MoKS2 (space group P-1, no. 2), ε_[100] = -2%, uniaxial | DFT-PBE | E_strained − E_unstrained: 3.295 meV/atom | uniaxial normal stress (compression negative): -2.678 GPa
h-BN (space group P63/mmc), -0.75% uniaxial strain along [1-100] | GFN1-xTB (tight binding) | E_strained − E_unstrained: 1.251 meV/atom | uniaxial normal stress (compression negative): -5.869 GPa
Pd3Co5 (space group Pm, no. 6), under biaxial strain of -0.5% in the (100) plane | SevenNet-l3i5 (machine-learned potential) | E_strained − E_unstrained: 0.542 meV/atom | average in-plane stress (tensile positive): -1.331 GPa
SnGe3Te4 (space group C2/m, no. 12), ε_[100] = -2.4%, uniaxial | MACE-MPA-0 (machine-learned potential) | E_strained − E_unstrained: 2.073 meV/atom | uniaxial normal stress (compression negative): -0.949 GPa
ScAgSe2 (space group I4_1/amd, no. 141), ε_[110] = -2%, uniaxial | MACE-MPA-0 (machine-learned potential) | E_strained − E_unstrained: 1.414 meV/atom | uniaxial normal stress (compression negative): -0.982 GPa
MoWP2As2 (space group Cm, no. 8), under biaxial strain of +1% in the (100) plane | PET-OMAD-S (machine-learned potential) | E_strained − E_unstrained: 2.850 meV/atom | average in-plane stress (tensile positive): 3.010 GPa
Ni3La (space group R-3m, no. 166), under biaxial strain of -1% in the (0001) plane | DFT-PBEsol | E_strained − E_unstrained: 2.148 meV/atom | average in-plane stress (tensile positive): -2.420 GPa
HfZnO3 (space group R3c, no. 161), strained +4.5% in shear between [11-20] and [0001] | PET-MAD-S 1.6 (machine-learned potential) | E_strained − E_unstrained: 6.134 meV/atom | shear stress τ: 3.766 GPa
GaIn3N4 (space group Pm, no. 6), under biaxial strain of -1% in the (010) plane | GFN1-xTB (tight binding) | E_strained − E_unstrained: 1.444 meV/atom | average in-plane stress (tensile positive): -1.446 GPa
BiSbTe3 (space group R3m, no. 160), ε_[1-100] = +0.75%, uniaxial | PET-OMat-S+D3(BJ) (machine-learned potential) | E_strained − E_unstrained: 0.221 meV/atom | uniaxial normal stress (compression negative): 0.282 GPa
L11 PdPt, (0001) biaxial strain, ε∥ = -3%, ε⊥ = 0 | EAM (force field) | E_strained − E_unstrained: 56.71 meV/atom | average in-plane stress (tensile positive): -22.15 GPa
wurtzite InN, under biaxial strain of -1% in the (11-20) plane | DFT-PBEsol | E_strained − E_unstrained: 2.179 meV/atom | average in-plane stress (tensile positive): -2.127 GPa
Ti2LaNaO6 (space group I-42m, no. 121), under biaxial strain of +2.4% in the (001) plane | DFT-PBEsol | E_strained − E_unstrained: 12.28 meV/atom | average in-plane stress (tensile positive): 7.250 GPa
WMo (space group Ama2), +1.6% biaxial strain in the (010) plane, other dimensions held | MACE-MPA-0 (machine-learned potential) | E_strained − E_unstrained: 13.14 meV/atom | average in-plane stress (tensile positive): 7.744 GPa
cubic perovskite TiBaO3, ε_[110] = -0.5%, uniaxial | DFT-PBEsol | E_strained − E_unstrained: 0.317 meV/atom | uniaxial normal stress (compression negative): -1.474 GPa
nitratine (NaNO3) (space group R-3c, no. 167), (0001) biaxial strain, ε∥ = +1.5%, ε⊥ = 0 | PBE+D3(BJ) | E_strained − E_unstrained: 1.461 meV/atom | average in-plane stress (tensile positive): 1.191 GPa